r²SCAN gives cubic Ru₂ZrSi [No. 225] a CBM effective mass of 0.71 m_e.